Calculated properties

1. VSe2 (space group P-3m1), sheet, 4 layers: PBE+D3(BJ) (remark: not the ground state) net moment 0.1 μB per atom
2. Al3 Ga1 O6(11-20) slab (space group R-3), slab thickness = 7.3 Å: DFT-PBEsol surface energy 1.7 J/m²